First-principles data

formula; symmetry; case; theory; specific surface energy [J m-2]
Zr4CoAu (1 0 0) surface; I422; slab thickness = 10.0 Å; PBE; 1.67